Simulation summary

Calculations on Ni3InSn2 in P6/mmm, no. 191 with HSE yield an incompressibility of 123 GPa.
With MACE-MPA-0 (machine-learned potential), we obtain for ordered Zr4Al0.5In0.5 in P4/m, no. 83 an incompressibility of 95 GPa.
With PET-OMat-S+D3(BJ) (machine-learned potential), we obtain for ordered Hg0.8Zn0.2Se0.4Te0.6 in R3m, no. 160 an incompressibility of 43 GPa.
With PET-OMat-S+D3(BJ) (machine-learned potential), we obtain for CaNbVO6 in Cm, no. 8 an incompressibility of 95 GPa.
With GGA-PBEsol, we obtain for MgInAlTe4 in I-4, no. 82 an incompressibility of 26 GPa.
With PET-OMat-S (machine-learned potential), we obtain for CaGa3Al4 in P4/mmm, no. 123 an incompressibility of 59 GPa.
Calculations on WCu4Al3 in P4/mmm, no. 123 with PET-OMat-S (machine-learned potential) yield an incompressibility of 138 GPa.
Calculations on Hf3Rh6ZnGa2 in Immm with PET-MAD-S 1.6 (machine-learned potential) (remark: doubtful: the cell is unstable against strain in DFT) yield an incompressibility of 179 GPa.
Calculations on CuAgHgSnS4 in I-4, no. 82 with PET-OMat-S (machine-learned potential) yield an incompressibility of 56 GPa.
With rVV10, we obtain for HfTiSe4 in C2/m an incompressibility of 36 GPa.
Calculations on Rb5AuO2Te in P4/mmm, no. 123 with GGA-PBEsol yield an incompressibility of 22 GPa.
With PET-OMat-S (machine-learned potential), we obtain for SnCo3Ge2 in P6/mmm, no. 191 an incompressibility of 146 GPa.
With PET-OMAD-S (machine-learned potential), we obtain for KYIn2I6 in R3, no. 146 an incompressibility of 12 GPa.
Calculations on Mg2Ge2PBiAs2 in C2, no. 5 with MACE-MPA-0+D3(BJ) (machine-learned potential) yield an incompressibility of 54 GPa.
Calculations on Li2Tl2SSe3 in C2 with GGA-PBEsol yield an incompressibility of 32 GPa.
With PET-OMAD-S (machine-learned potential), we obtain for ordered Zn2Sn0.5Si0.5O4 in F-43m, no. 216 an incompressibility of 169 GPa.
With HSE, we obtain for MgRhCuSn in F-43m, no. 216 an incompressibility of 125 GPa.
Calculations on Ti2NiSi2 in P4/mbm, no. 127 with GGA-PBEsol yield an incompressibility of 172 GPa.
With GGA-PBEsol, we obtain for Fr2Ag5AuS4 in C2/m, no. 12 an incompressibility of 13 GPa.
Calculations on Ag2InGaO4 in R-3m (1 + 1 superlattice) with GGA-PBEsol yield an incompressibility of 136 GPa.
With PET-OMAD-S (machine-learned potential), we obtain for Mg2Si2AsP3 in C2 an incompressibility of 69 GPa.
With SevenNet-l3i5 (machine-learned potential), we obtain for In3Ga2P2Sb3 in R3m an incompressibility of 38 GPa.
With GGA-PBEsol, we obtain for ordered Mg0.5Zn0.25Cd0.25Te in I-4, no. 82 an incompressibility of 40 GPa.
Calculations on WNbRuNi in Pmmm, no. 47 with GGA-PBEsol yield an incompressibility of 268 GPa.